crystal; symmetry; case; theory; 4-phonon scattering normalised by total scattering for heat-transporting modes at 300 K (phonon Boltzmann equation, MLFF) [%]; mean free path above which phonons carry half of the heat at 300 K (Boltzmann transport, machine-learned potential) [nm]; κ_L along a at 300 K (MLIP, BTE) [W/(m·K)]; bb component of the lattice thermal conductivity tensor at 300 K (BTE with MLIP force constants) [W/(m·K)]; lattice thermal conductivity along [001] at 300 K obtained by solving the BTE with MLIP force constants [W/(m·K)]
magnesium mercury silicide Mg13HgSi7; R3, no. 146; temperature: 300; Boltzmann equation in PET-MAD, on a structure that the potential relaxed and DFT didn't; 6.7; 4.5; 1.78; 1.78; 2.31
ordered Mg0.75Cd0.25PtBe4; P-43m, no. 215; temperature: 300; Boltzmann equation in PET-MAD, on a structure that the potential relaxed and DFT didn't; 5.4; 64.0; 8.70; 8.70; 8.70